First-principles data

With PBEsol on HSE06 geometries, we obtain for F(O)-Lu(Hf) in monoclinic hafnium oxide (charge -1, spin 1/2, on the O site with 3 Hf at a mean 2.08 Å, about C1 symmetry, nucleus: Hf with 7 O at 2.04 to 2.24 Å, 3.53 Å from the atom with the most spin) (remark: hardly checked against measurements for such a metal; the orbital term is left out, and may be large; the isotropic part lacks core polarization) an isotropic hyperfine coupling constant of ¹⁷⁷Hf of 11.4 MHz and a dipolar ¹⁷⁷Hf hyperfine coupling constant T (A∥ = a_iso + 2T) of -0.37 MHz.